First-principles data

According to PBE+D3(BJ), hexagonal NbSe4Y (space group P-6m2, hexagonal) (in the unit cell of BiNbSe4) has a density of states within about 0.2 eV of the Fermi energy of 1.141 states/eV per atom.
According to revTPSS, B2 GaNi (space group Pm-3m, cubic) ((110) biaxial strain, ε = -3%) has a density of states within about 0.2 eV of the Fermi energy of 0.404 states/eV per atom, a mean Fermi speed of 7.483 10⁵ m/s, an elastic strain energy of 24.00 meV/atom and an average of the two in-plane principal stresses (tension taken as positive) of -11.43 GPa.
According to LDA, La2Ni2GaAs (space group Imm2) has a density of states within about 0.2 eV of the Fermi energy of 0.630 states/eV per atom.
At the rev-vdW-DF2 level, HfPtSe4 (space group C2/m) (-0.5% biaxial strain in the (100) plane) shows a density of states within about 0.2 eV of the Fermi energy of 0.140 states/eV per atom, an elastic strain energy of 0.447 meV/atom and an average of the two in-plane principal stresses (tension taken as positive) of -0.547 GPa.
According to GGA-PBEsol, hexagonal Pt2Re3V3 (space group P-6m2, hexagonal) has a density of states within about 0.2 eV of the Fermi energy of 1.184 states/eV per atom.
According to vdW-DF, hexagonal ReS4Zr (space group P-6m2, hexagonal) ((0001) biaxial strain, ε = +1%) has a density of states within about 0.2 eV of the Fermi energy of 0.500 states/eV per atom.
At the GGA-PBE level, trigonal AuGaSe2 (space group P3m1, trigonal) (in the unit cell of AuInSe2) shows a density of states within about 0.2 eV of the Fermi energy of 0.235 states/eV per atom.
At the GGA-PBEsol level, orthorhombic CSn7 (space group Amm2, orthorhombic) shows a density of states within about 0.2 eV of the Fermi energy of 0.287 states/eV per atom.
At the GGA-PBEsol level, AgIn (space group C2/m) (-1.5% biaxial strain in the (001) plane) shows a density of states within about 0.2 eV of the Fermi energy of 0.311 states/eV per atom, a mean Fermi speed of 11.74 10⁵ m/s and an average of the two in-plane principal stresses (tension taken as positive) of -1.649 GPa.
According to GGA-PBE, tetragonal Mo2W5 (space group I4/mmm, tetragonal) ((001) biaxial strain, ε = +2.4%) has a density of states within about 0.2 eV of the Fermi energy of 0.537 states/eV per atom, an elastic strain energy of 29.97 meV/atom and an average of the two in-plane principal stresses (tension taken as positive) of 12.18 GPa.
According to RPBE, Cu3Au-type Ir3Nb has a density of states within about 0.2 eV of the Fermi energy of 0.403 states/eV per atom and a mean Fermi speed of 5.856 10⁵ m/s.
According to GGA-PBE, rhombohedral MnNbTaV3 (space group R3m, rhombohedral) ((0001) biaxial strain, ε = -1%) has a density of states within about 0.2 eV of the Fermi energy of 0.494 states/eV per atom, an elastic strain energy of 2.959 meV/atom and an average of the two in-plane principal stresses (tension taken as positive) of -2.997 GPa.
At the GGA-PBEsol level, B20 MnSi (space group P213) (+1% biaxial strain in the (001) plane, other dimensions held) shows a density of states within about 0.2 eV of the Fermi energy of 0.669 states/eV per atom, a spin polarisation in the vicinity of the Fermi level of -48.27 % and a maximum site-projected spin moment of 1.037 μB. When unstrained MnSi (B20, P213) is measured, the ordered moment is 0.4 μB (for Mn, approximate, helical ordered state).
According to MS2, cubic AlLa3N (space group Pm-3m, cubic) (in the unit cell of Er3AlN) has a density of states within about 0.2 eV of the Fermi energy of 0.474 states/eV per atom.
According to PBEsol+SOC, anti-CdI2-type silver oxide ((0001) biaxial strain, ε = +4.5%) has a density of states within about 0.2 eV of the Fermi energy of 0.555 states/eV per atom and a mean Fermi speed of 4.044 10⁵ m/s.
According to GGA-PBEsol, HgIn (space group R-3m) (-1.5% biaxial strain in the (0001) plane) has a density of states within about 0.2 eV of the Fermi energy of 0.442 states/eV per atom and a mean Fermi speed of 12.10 10⁵ m/s.